Simulation summary

Task: estimate the DFT-r2SCAN result for Pu(NO2)3 (space group R3m).
Answer: d<sub>NN</sub>(N–O) 1.24 Å and d<sub>NN</sub>(Pu–O) 2.47 Å

Task: estimate the r²SCAN+U result for lanthanum vanadite (LaVO<sub>3</sub>) (space group Imma).
Answer: d<sub>NN</sub>(V–O) 1.98 Å and d<sub>NN</sub>(La–O) 2.36 Å

Task: estimate the r²SCAN+rVV10 result for MnSe<sub>2</sub>Br (space group C2/m).
Answer: d<sub>NN</sub>(Mn–Br) 2.36 Å, shortest Se–Se distance 2.37 Å and d<sub>NN</sub>(Mn–Se) 2.45 Å

Q: What does DFT-r2SCAN give for RbLaTiO4 (space group P4/nmm)?
A: The d<sub>NN</sub>(Ti–O) is 1.74 Å, the d<sub>NN</sub>(La–O) is 2.34 Å and the d<sub>NN</sub>(Rb–O) is 2.78 Å.

Task: estimate the DFT-r2SCAN result for Sn<sub>2</sub>Ni<sub>9</sub>Mn (space group P4/mmm).
Answer: d<sub>NN</sub>(Mn–Ni) 2.50 Å, shortest Ni–Ni distance 2.50 Å and d<sub>NN</sub>(Ni–Sn) 2.59 Å

Q: What does DFT-r2SCAN give for V5NiRh4 (space group Pmmm)?
A: The shortest V–V distance is 2.52 Å, the d<sub>NN</sub>(Ni–Rh) is 2.59 Å and the d<sub>NN</sub>(V–Rh) is 2.62 Å.

Task: estimate the DFT-r2SCAN result for Ta3Cu (space group Cmmm).
Answer: d<sub>NN</sub>(Ta–Cu) 2.68 Å and shortest Ta–Ta distance 2.77 Å

Task: estimate the r²SCAN+rVV10 result for Tl<sub>2</sub>KS<sub>2</sub> (space group R-3m).
Answer: d<sub>NN</sub>(Tl–S) 2.76 Å and d<sub>NN</sub>(K–S) 3.16 Å

Task: estimate the r²SCAN+rVV10 result for Zn<sub>2</sub>TlRbBr<sub>6</sub> (space group C2/c).
Answer: d<sub>NN</sub>(Zn–Br) 2.35 Å, d<sub>NN</sub>(Tl–Br) 3.29 Å and d<sub>NN</sub>(Rb–Br) 3.51 Å

Q: What does DFT-r2SCAN give for Ni<sub>6</sub>MnAs (space group P4/mmm)?
A: The d<sub>NN</sub>(Mn–Ni) is 2.51 Å, the d<sub>NN</sub>(Ni–As) is 2.51 Å and the shortest Ni–Ni distance is 2.51 Å.

Task: estimate the DFT-r2SCAN result for PuCa<sub>5</sub>S<sub>6</sub> (space group C2/m).
Answer: d<sub>NN</sub>(Ca–S) 2.84 Å and d<sub>NN</sub>(Pu–S) 2.86 Å

Task: estimate the DFT-r2SCAN result for YCrGe3 (space group P63/mmc).
Answer: d<sub>NN</sub>(Cr–Ge) 2.51 Å, shortest Ge–Ge distance 2.51 Å and d<sub>NN</sub>(Y–Ge) 3.05 Å

Q: What does DFT-r2SCAN give for In<sub>2</sub>RhSc (space group I4/mmm)?
A: The d<sub>NN</sub>(Rh–In) is 2.76 Å, the d<sub>NN</sub>(Sc–Rh) is 2.80 Å and the shortest In–In distance is 3.10 Å.

Q: What does DFT-r2SCAN give for MnLiS<sub>2</sub> (space group Pnnm)?
A: The d<sub>NN</sub>(Mn–S) is 2.35 Å and the d<sub>NN</sub>(Li–S) is 2.53 Å.

Task: estimate the r²SCAN+U result for Ni<sub>2</sub>CdAsO<sub>6</sub> (space group P1).
Answer: d<sub>NN</sub>(As–O) 1.79 Å, d<sub>NN</sub>(Ni–O) 1.87 Å and d<sub>NN</sub>(Cd–O) 2.15 Å

Task: estimate the DFT-r2SCAN result for CaGa2Ge2 (space group P-3m1).
Answer: d<sub>NN</sub>(Ga–Ge) 2.52 Å and d<sub>NN</sub>(Ca–Ge) 3.05 Å